Calculated properties

Mg2HgZnTe4 (Pmm2), +0.8% biaxial strain in the (100) plane by r2SCAN -> strain-induced change in total energy 0.948 meV per atom, mean in-plane stress (negative in compression) 0.574 GPa
Al3GaInP5 (Imm2), biaxial ε_∥ = +1%, (001) plane by PBEsol -> strain-induced change in total energy 1.559 meV per atom, mean in-plane stress (negative in compression) 1.161 GPa